Computed values

We ran r2SCAN-L on PtCo2Fe [#123] and found that its total magnetic moment per atom is 1.6 Bohr magnetons per atom.
We ran optB86b-vdW+SOC on Co2USi2 [#69] (+3% (001) biaxial strain) and found that its total magnetic moment per atom is 0.0 Bohr magnetons per atom.
When Fe3CrV8 [#12] (in the V8CrW3 lattice) is calculated with PBEsol, the total magnetic moment per atom is 0.1 Bohr magnetons per atom.
We ran HSE06 on Au4MnSe4 [I-42m] and found that its total magnetic moment per atom is 0.4 Bohr magnetons per atom.
When HfZr3Co4Pd4In4 [P-43m] is calculated with mBEEF, the total magnetic moment per atom is 0.4 Bohr magnetons per atom.
When PdFeSb [#129] (↑↑↓↓) is calculated with PBEsol, the total magnetic moment per atom is 0.0 Bohr magnetons per atom.
We ran HISS on Ni3Pd3Fe2 [#47] (-3% (001) biaxial strain) and found that its total magnetic moment per atom is 1.3 Bohr magnetons per atom.
We ran PBEsol+U+SOC on infinite-layer NiNdO2 and found that its total magnetic moment per atom is 0.8 Bohr magnetons per atom.
We ran r2SCAN on Pd9CoFe2 [#123] and found that its total magnetic moment per atom is 1.0 Bohr magnetons per atom.
When CoPtPd2 [Pmm2] is calculated with HSEsol, the total magnetic moment per atom is 0.7 Bohr magnetons per atom.
We ran r2SCAN on UIrSn2 [Immm] and found that its total magnetic moment per atom is 0.7 Bohr magnetons per atom.
We ran HISS on Pt5Mn3 [#10] (+0.5% (001) biaxial strain) and found that its total magnetic moment per atom is 0.0 Bohr magnetons per atom.